Computed values

alpha-Al2O3 (R-3c), Os on Al's site, charge 0, spin 1/2, about C3 symmetry, nucleus: O with 3 Al at 1.82 to 1.96 Å and 1 Os at 2.02 Å, 2.02 Å from the atom with the most spin, mean of 3 alike | r2SCAN on HSE06 geometries | ¹⁷O quadrupolar coupling constant C$_{Q}$: -3.14 MHz | N↑ − N↓ in the atom's Voronoi cell: 0.038 electrons